Computed values

1. the gas-phase silylation Al(N(CH3)2)3 + SiH4 → Al(N(CH3)2)2(SiH3) + HN(CH3)2: ωB97X-D3(BJ) Al–N interatomic distance for the bond that reacts in the first reactant 1.78 angstrom, Al–N Mayer bond order in the first reactant (reacting bond) 1.11, atomic charge of Al in the first reactant from Hirshfeld population analysis 0.58 e, internuclear distance of the reacting H–Si bond in the second reactant 1.48 angstrom, second-reactant Mayer bond order for the H–Si bond that undergoes reaction 0.96
2. transition state of the gas-phase ligand exchange Cu(iPr-amd) + Al(CH3)3 → Cu(CH3) + Al(iPr-amd)(CH3)2, singlet path, step 2 of 2; iPr-amd: N,N'-diisopropylacetamidinate: ωB97X-D3(BJ) d(Al–N) for the bond formed by the reaction 1.91 angstrom, Al-N Mayer bond order (bond formed by the reaction) 1.04
3. the first transition state in the aqueous cleavage of the Al-N bond of [Al(OH)3-NH2]⁻ (a cluster model of AlN in an alkali) by HF, 3 further explicit waters, etchant at 1 mol/L, a path on which the metal first binds the new group; at this point: Al-F forms: B3LYP-D4/C-PCM Al-N bond distance (bond to the leaving group) 1.978 angstrom, imaginary-mode frequency ν$_i$ (magnitude) 77 cm⁻¹, internuclear distance of the nascent Al–F bond 2.871 angstrom, angle between the forming bond and the leaving-group bond 180 deg
4. the reactant complex of the gas-phase ligand exchange SiH3N(CH3)2 + Al(CH3)3 → SiH3CH3 + Al(N(CH3)2)(CH3)2, singlet: ωB97X-D3(BJ) d(Al–N) for the bond formed by the reaction 2.08 angstrom, Al-N Mayer bond order (bond formed by the reaction) 0.41
5. gas-phase ligand exchange Al(N(CH3)2)3 + BH3 → AlH(N(CH3)2)2 + BH2N(CH3)2: ωB97X-D3(BJ) Al–N interatomic distance for the bond that reacts in the first reactant 1.78 angstrom, Al–N Mayer bond order in the first reactant (reacting bond) 1.11, atomic charge of Al in the first reactant from Hirshfeld population analysis 0.58 e, internuclear distance of the reacting B–H bond in the second reactant 1.20 angstrom, second-reactant Mayer bond order for the B–H bond that undergoes reaction 0.98, q$_{Hirshfeld}$(B) in reactant 2 0.18 e
6. transition state in the aqueous cleavage of the Al-N bond of Al(OH)2(H2O)-NHAl(OH)2(H2O) (a cluster model of AlN) by HBr, 3 further explicit waters, etchant at 1 mol/L, its parts already together, direct path with no adduct; at this point: Al-Br forms and Al-N breaks: B3LYP-D4/C-PCM Al-N bond distance (bond to the leaving group) 2.944 angstrom, imaginary-mode frequency ν$_i$ (magnitude) 106 cm⁻¹, internuclear distance of the nascent Al–Br bond 2.421 angstrom, angle between the forming bond and the leaving-group bond 179 deg
7. transition state of the gas-phase ligand exchange SiH3N(CH3)2 + Al(C2H5)3 → SiH3CH2CH3 + Al(N(CH3)2)(C2H5)2, on the S = 0 spin surface: ωB97X-D3(BJ) distance between the Al and N atoms of the bond being made 1.90 angstrom, Mayer bond order of the incipient Al···N bond 0.66
8. the second transition state in the aqueous cleavage of the Al-N bond of Al(OH)2(H2O)-NHAl(OH)2(H2O) (a cluster model of AlN) by acetic acid, 3 further explicit waters, etchant at 1 mol/L, a path on which the metal first binds the new group; at this point: Al-N breaks and H transfer: B3LYP-D4/C-PCM Al-N bond distance (bond to the leaving group) 2.970 angstrom, imaginary-mode frequency ν$_i$ (magnitude) 90 cm⁻¹
9. gas-phase reaction Al(CH3CH(CH3)O)(CH3)2 + Si(NH2)(OSiH3)3 → Al(NHSi(OSiH3)3)(CH3CH(CH3)O)(CH3) + CH4, second reactant: a molecular model of an amino group on oxide; surface modeled: silicon oxynitride: ωB97X-D3(BJ) (remark: the new group bends back onto the metal, which a surface may not allow) length of the newly formed Al–N bond in the first product 1.86 angstrom, Mayer bond order of the first product's new aluminum–nitrogen bond 0.85, q_Al (Hirshfeld, product 1) 0.53 e
10. second intermediate in the aqueous cleavage of the Al-N bond of Al(OH)2(H2O)-NHAl(OH)2(H2O) (a cluster model of AlN) by H2O2 (keeping its O-O bond), 3 further explicit waters, etchant at 1 mol/L, a path on which the metal first binds the new group; at this point: with the bond whole and a new group other than water on the metal: B3LYP-D4/C-PCM Al-N bond distance (bond to the leaving group) 1.929 angstrom
11. gaseous Al(NEt2)3⁻, doublet, anion of: tris(diethylamido)aluminium: ωB97X-D3(BJ) (remark: the ion is at best metastable) centre-to-ligand Al–N distance 1.853 angstrom, N–Al–N valence angle 110 deg
12. gaseous Al(NMe2)2⁺, singlet, cation of: bis(dimethylamido)aluminium: ωB97X-D3(BJ) centre-to-ligand Al–N distance 1.717 angstrom, N–Al–N valence angle 180 deg
13. gaseous Al(N(CH3)2)3: PBE0-D3(BJ) Al-N coordination bond length, from central Al to ligand N 1.778 angstrom, IAO charge on the central Al 1.19 e, Bader charge on the central Al 2.43 e
14. product complex of the gas-phase protolysis Al(N(CH3)2)3 + HI → Al(N(CH3)2)2I + HN(CH3)2, in the singlet electronic state: ωB97X-D3(BJ) Al-N internuclear distance for the bond broken in going from reactants to products 2.03 angstrom, Mayer bond order (MBO) of the Al–N bond cleaved during the reaction 0.58, H-I internuclear distance for the bond broken in going from reactants to products 3.30 angstrom, Mayer bond order (MBO) of the H–I bond cleaved during the reaction 0.00, d(Al–I) for the bond formed by the reaction 2.53 angstrom, Al-I Mayer bond order (bond formed by the reaction) 1.02
15. product complex of the gas-phase ligand exchange Ti(N(CH3)2)4 + AlCl3 → Ti(N(CH3)2)3Cl + Al(N(CH3)2)Cl2, in the singlet electronic state: ωB97X-D3(BJ) d(Al–N) for the bond formed by the reaction 1.86 angstrom, Al-N Mayer bond order (bond formed by the reaction) 0.80
16. first transition state in the aqueous cleavage of the Al-N bond of Al(OH)2(H2O)-NHAl(OH)2(H2O) (a cluster model of AlN) by H2O2 (keeping its O-O bond), 3 further explicit waters, etchant at 1 mol/L, a path on which the metal first binds the new group; at this point: Al-O forms: B3LYP-D4/C-PCM Al-N bond distance (bond to the leaving group) 1.895 angstrom, imaginary-mode frequency ν$_i$ (magnitude) 70 cm⁻¹, internuclear distance of the nascent Al–O bond 2.900 angstrom, angle between the forming bond and the leaving-group bond 77 deg
17. gaseous Al(hmds)3, hmds: bis(trimethylsilyl)amido: PBE0-D3(BJ) central-atom-to-ligand Al-N distance 1.808 angstrom, intrinsic atomic orbital charge on the central Al 1.19 e, Bader charge of the central Al atom 2.45 e
18. gaseous Al(NH2)3, name: triamidoaluminium: ωB97X-D3(BJ) centre-to-ligand Al–N distance 1.775 angstrom, N–Al–N valence angle 120 deg